Calculations on the Co_Ga defect in ordered Ga0.5Al0.5Sb in P-4m2 (ordered alloy) with HSE06 yield a minimum Co–Sb interatomic distance in charge state 0 of 2.59 Å, an off-center displacement of Co (charge state 0) of 0.01 Å, a minimum Co–Sb interatomic distance in charge state -1 of 2.60 Å and an off-center displacement of Co (charge state -1) of 0.01 Å.